Computed values

At the revPBE level, NiCu(100) surface [C2/m] (film thickness 12.1 Å) shows a WF of 4.84 eV.
According to PBE+D3, stage-1 LiC6(10-10) surface (film thickness 3.7 Å) has a WF of 6.22 eV.
At the PBEsol level, the (0001) surface of NaMo3Se3 [P63/m] (4.5 Å film) (remark: doubtful) shows a WF of 4.30 eV.
According to PBE, PdNiGe2(100) surface [Pmn21] (film thickness 7.0 Å) has a WF of 4.52 eV.
According to PBEsol, substitutional Y on the Zr site (YZr) in a sheet of ZrSeTe (with 8.33% yttrium) has a WF of 5.12 eV.
At the PBE+D3(BJ) level, a nanosheet of ordered ZrS0.5SeTe0.5 [Pm] (1-layer) shows a WF of 5.00 eV.
At the LDA level, a (110)-oriented surface of vanadium mononitride (VN) [F-43m] (film thickness 10.8 Å) shows a WF of 4.85 eV. In experiments on VN (Fm-3m), the work function is 2.75 eV (thermionic emission).
According to r2SCAN, PdPb2(101) surface [I4/mcm] (film thickness 11.3 Å) has a WF of 4.04 eV.
At the PBEsol level, AuBe(001) surface [P213] (film thickness 11.6 Å) shows a WF of 4.83 eV.
At the LDA level, SnSi2(110) surface [I41/amd] (film thickness 3.5 Å) shows a WF of 4.63 eV.
According to r2SCAN+D3(BJ), β-lanthanum metal(001) surface (film thickness 7.7 Å) has a WF of 2.77 eV. When La (α, hexagonal, P63/mmc) is measured, the work function is 3.5 eV.
At the AM05 level, fluorite-type PtSn2(111) surface [Fm-3m] (film thickness 14.9 Å) shows a WF of 4.06 eV.
According to PBE+D3(BJ), a nanosheet of ordered HfSSe0.5Te0.5 [Pm] (1-layer) (remark: doubtful) has a WF of 4.91 eV.
According to HSEsol, substitutional Cl on the Te site (ClTe) (site 2 of 6) in a sheet of BiSb3Te6 (site fraction 1/12) (remark: doubtful) has a WF of 4.55 eV.
According to PBEsol, ordered TiSi0.5Ge0.5(010) surface [C2/m] (film thickness 7.3 Å) has a WF of 4.17 eV.
At the HSE06 level, trigonal tellurium(0001) surface (film thickness 17.9 Å) shows a WF of 4.83 eV. Experimentally, Te (hexagonal, P3121) has a work function of 4.95 eV.
According to r2SCAN+D3(BJ)-ATM, a sheet of NbMoSe4 [Pmma] (3 layers) has a WF of 5.68 eV.
According to PBE, TaGeSi(001) surface [C2] (film thickness 6.7 Å) has a WF of 4.26 eV.
At the PBEsol level, the (110) surface of half-Heusler LuNiSb [F-43m] (8.7 Å film) shows a WF of 3.69 eV.
According to LDA, a (11-20) film of TaC (about 11 Å thick, with Ge for the outermost C) has a WF of 5.00 eV.
According to LDA, Na2Au(101) surface [I4/mcm] (film thickness 11.0 Å) has a WF of 3.04 eV.
At the LDA level, a (100) thin film of Y2Ni2Ge (about 8 Å thick, orientation given in the ordered crystal's axes, with cobalt in place of the outermost nickel) shows a WF of 3.78 eV.
According to PBEsol, the (110) surface of CrTiHfN3 [I4mm] (6.5 Å film) has a WF of 2.89 eV.
At the RPBE level, Li2Sn5(100) surface [P4/mbm] (film thickness 10.2 Å) shows a WF of 3.69 eV.
At the r2SCAN+D3(BJ) level, TiMoN(110) surface [I41md] (film thickness 4.4 Å) shows a WF of 3.61 eV.
According to r2SCAN+rVV10, a nanosheet of 3R-niobium disulphide (1-layer) has a WF of 6.20 eV.
According to optB88-vdW, substitutional As on the S site (AsS) in a sheet of PtSSe (with 25% arsenic) (remark: doubtful) has a WF of 5.86 eV.
According to PBE, the (100) surface of SnSi2CGe2 [Imm2] (7.7 Å film) has a WF of 4.75 eV.
According to PBE, D1a MoNi4(001) surface (film thickness 5.3 Å) has a WF of 4.68 eV.
At the PBE+D3(BJ) level, a sheet of alpha-AgF2 [Pbca] (2 layers) shows a WF of 6.94 eV.
At the vdW-DF-cx level, ordered W0.5Mo0.5Si2(100) surface [Cmmm] (film thickness 11.2 Å) shows a WF of 4.41 eV.
According to PBEsol, substitutional Zn on the Bi site (ZnBi) (4-fold site) in a sheet of Bi2OS2 (site fraction 1/8) (remark: doubtful) has a WF of 5.36 eV.